Computed values

[r²SCAN+rVV10 shifted to the HSE06 gap] C18H15Cl3N2Zn (P-1): energy at which direct absorption first reaches 1 per micrometre = 3.47 eV, calculated blueshift of the absorption onset from the bandgap = 0.27 eV, energy at which direct absorption first reaches 10 per micrometre = 3.84 eV, coefficient of direct absorption for 589 nm light = 0.00 per μm, ideal PCE at 0.5 μm absorber thickness (direct transitions only) = 1.7 %
[r²SCAN shifted to the HSE06 gap] trigonal Li2SrGeO4 (lithium strontium germanate) (P3121): energy at which direct absorption first reaches 1 per micrometre = 5.81 eV, calculated blueshift of the absorption onset from the bandgap = 0.03 eV, energy at which direct absorption first reaches 10 per micrometre = 6.37 eV, coefficient of direct absorption for 589 nm light = 0.00 per μm, ideal PCE at 0.5 μm absorber thickness (direct transitions only) = 0.0 %
[r²SCAN shifted to the HSE06 gap] monoclinic Li2Al2SeS3 (C2): energy at which direct absorption first reaches 1 per micrometre = 4.91 eV, calculated blueshift of the absorption onset from the bandgap = 0.55 eV, energy at which direct absorption first reaches 10 per micrometre = 5.42 eV, coefficient of direct absorption for 589 nm light = 0.00 per μm, ideal PCE at 0.5 μm absorber thickness (direct transitions only) = 0.0 %
[r²SCAN shifted to the HSE06 gap] monoclinic K2Pt(NO2)4Cl2 (P21/c): energy at which direct absorption first reaches 1 per micrometre = 3.46 eV, calculated blueshift of the absorption onset from the bandgap = 0.15 eV, energy at which direct absorption first reaches 10 per micrometre = 3.53 eV, coefficient of direct absorption for 589 nm light = 0.00 per μm, ideal PCE at 0.5 μm absorber thickness (direct transitions only) = 1.6 %
[r²SCAN+rVV10 shifted to the HSE06 gap] KPb2Cl5 (P21/c): energy at which direct absorption first reaches 1 per micrometre = 4.76 eV, calculated blueshift of the absorption onset from the bandgap = 0.17 eV, energy at which direct absorption first reaches 10 per micrometre = 4.96 eV, coefficient of direct absorption for 589 nm light = 0.00 per μm, ideal PCE at 0.5 μm absorber thickness (direct transitions only) = 0.0 %
[r²SCAN+U shifted to the HSE06 gap] rhombohedral NiHfF6 (R-3): energy at which direct absorption first reaches 1 per micrometre = 6.72 eV, calculated blueshift of the absorption onset from the bandgap = 0.11 eV, energy at which direct absorption first reaches 10 per micrometre = 7.16 eV, coefficient of direct absorption for 589 nm light = 0.00 per μm, ideal PCE at 0.5 μm absorber thickness (direct transitions only) = 0.0 %
[r²SCAN shifted to the HSE06 gap] rhombohedral LiSmS2 (R-3m) (remark: 4f levels left out): energy at which direct absorption first reaches 1 per micrometre = 3.65 eV, calculated blueshift of the absorption onset from the bandgap = 0.97 eV, energy at which direct absorption first reaches 10 per micrometre = 3.70 eV, coefficient of direct absorption for 589 nm light = 0.00 per μm, ideal PCE at 0.5 μm absorber thickness (direct transitions only) = 0.5 %
[r²SCAN shifted to the HSE06 gap] orthorhombic RaBeH4 (Ama2): energy at which direct absorption first reaches 1 per micrometre = 4.82 eV, calculated blueshift of the absorption onset from the bandgap = 0.09 eV, energy at which direct absorption first reaches 10 per micrometre = 5.37 eV, coefficient of direct absorption for 589 nm light = 0.00 per μm, ideal PCE at 0.5 μm absorber thickness (direct transitions only) = 0.0 %
[r²SCAN+U shifted to the HSE06 gap] rhombohedral Sc3MoO6 (R-3): energy at which direct absorption first reaches 1 per micrometre = 3.32 eV, calculated blueshift of the absorption onset from the bandgap = 0.20 eV, energy at which direct absorption first reaches 10 per micrometre = 4.21 eV, coefficient of direct absorption for 589 nm light = 0.00 per μm, ideal PCE at 0.5 μm absorber thickness (direct transitions only) = 2.2 %
[r²SCAN+rVV10 shifted to the HSE06 gap] tetragonal ordered Ba0.25Ca0.75Se (P4/mmm): energy at which direct absorption first reaches 1 per micrometre = 3.07 eV, calculated blueshift of the absorption onset from the bandgap = 0.27 eV, energy at which direct absorption first reaches 10 per micrometre = 3.89 eV, coefficient of direct absorption for 589 nm light = 0.00 per μm, ideal PCE at 0.5 μm absorber thickness (direct transitions only) = 4.7 %
[r²SCAN shifted to the HSE06 gap] monoclinic EuB2H6 (C2/m): energy at which direct absorption first reaches 1 per micrometre = 2.94 eV, calculated blueshift of the absorption onset from the bandgap = 0.15 eV, energy at which direct absorption first reaches 10 per micrometre = 3.58 eV, coefficient of direct absorption for 589 nm light = 0.00 per μm, ideal PCE at 0.5 μm absorber thickness (direct transitions only) = 5.0 %
[r²SCAN shifted to the HSE06 gap] monoclinic ScSnF7 (P21): energy at which direct absorption first reaches 1 per micrometre = 7.63 eV, calculated blueshift of the absorption onset from the bandgap = 0.20 eV, energy at which direct absorption first reaches 10 per micrometre = 7.86 eV, coefficient of direct absorption for 589 nm light = 0.00 per μm, ideal PCE at 0.5 μm absorber thickness (direct transitions only) = 0.0 %
[r²SCAN+rVV10 shifted to the HSE06 gap] triclinic C9H20Cl2N2O5Pt (P-1): energy at which direct absorption first reaches 1 per micrometre = 4.26 eV, calculated blueshift of the absorption onset from the bandgap = 0.16 eV, energy at which direct absorption first reaches 10 per micrometre = 5.28 eV, coefficient of direct absorption for 589 nm light = 0.00 per μm, ideal PCE at 0.5 μm absorber thickness (direct transitions only) = 0.0 %
[r²SCAN+rVV10 shifted to the HSE06 gap] monoclinic Rb6BrCl2F3 (C2/m): energy at which direct absorption first reaches 1 per micrometre = 5.95 eV, calculated blueshift of the absorption onset from the bandgap = 0.27 eV, energy at which direct absorption first reaches 10 per micrometre = 7.26 eV, coefficient of direct absorption for 589 nm light = 0.00 per μm, ideal PCE at 0.5 μm absorber thickness (direct transitions only) = 0.0 %
[r²SCAN+rVV10 shifted to the HSE06 gap] rhombohedral K2PbSnCl6 (R3): energy at which direct absorption first reaches 1 per micrometre = 3.78 eV, calculated blueshift of the absorption onset from the bandgap = 0.01 eV, energy at which direct absorption first reaches 10 per micrometre = 4.00 eV, coefficient of direct absorption for 589 nm light = 0.00 per μm, ideal PCE at 0.5 μm absorber thickness (direct transitions only) = 0.3 %
[r²SCAN+rVV10 shifted to the HSE06 gap] orthorhombic C7H8N4 (P21212): energy at which direct absorption first reaches 1 per micrometre = 5.63 eV, calculated blueshift of the absorption onset from the bandgap = 0.11 eV, energy at which direct absorption first reaches 10 per micrometre = 5.81 eV, coefficient of direct absorption for 589 nm light = 0.00 per μm, ideal PCE at 0.5 μm absorber thickness (direct transitions only) = 0.0 %